Calculated properties

At the r2SCAN on r2SCAN+rVV10 geometries level, a surface O atom (bonded to Si, and to O of the adsorbate; 2.3 Å below the adsorbate-free surface's top heavy atom) beside adsorbed atomic O on silanol-terminated SiO2 (α-cristobalite, (101) face) with 4.9 single ≡Si–OH sites per nm² (θ = 0.61 nm⁻²) (remark: at best metastable, as a reacted form is lower; a bond of the surface opens; less sure, as electrons probably drifted into a level that the hole pulls down) shows a Bader charge of O with the core hole (hole charge included) of -0.46 e.